DFT results

[r2SCAN+rVV10] bare (101) surface of anatase TiO2, C atom (bonded to 3 H and Si; one of 3 alike) of intact adsorbed SiMe3(OMe), coverage 0.86 per nm²: C–H bond length = 1.09 Å, C–Si bond length = 1.87 Å, vertical position with respect to the top non-H surface atom prior to adsorption = 3.9 Å
[r2SCAN+rVV10] La2O3(0001) (hexagonal, hydroxylated, 10.0 OH/nm²), C atom (in C9H24HfN3; bonded to 3 H and C; one of 3 alike) of the adsorbed product of the step O-H* + Hf(NEtMe)4 → O-Hf(NEtMe)3* + HNEtMe, coverage 0.83 per nm² (remark: one of several forms of this termination; the surface is metastable, as it has a lower form; the product may have lower forms): C–H bond length = 1.09 Å, internuclear distance of the carbon-carbon bond = 1.53 Å, vertical position with respect to the top non-H surface atom prior to adsorption = 3.9 Å
[r2SCAN+rVV10] uncovered (100) face of copper, C atom (in C5H5Mg; bonded to H, 2 C and Mg; one of 5 alike) of reacted MgCp2 (split into C5H5Mg (on Cu) and C5H5 (on Cu)), coverage 0.99 per nm² (remark: other products may be lower): C–H bond length = 1.08 Å, internuclear distance of the carbon-carbon bond = 1.42 Å, C–Mg bond length = 2.35 Å, vertical position with respect to the top non-H surface atom prior to adsorption = 4.1 Å
[r2SCAN+rVV10] p(2×2) asymmetric-dimer reconstruction of clean Ge(100), C atom (in C9H17N2Zr; bonded to H, 2 C and Zr; one of 5 alike) of the adsorbed product of the step ZrCp(NMe2)3 → Zr(C5H5)(NMe2)2* + NMe2*, coverage 0.78 per nm² (remark: the product may have lower forms): C–H bond length = 1.08 Å, length of the shortest carbon–carbon bond = 1.41 Å, longest C–C bond = 1.42 Å, C–Zr bond length = 2.53 Å, vertical position with respect to the top non-H surface atom prior to adsorption = 2.6 Å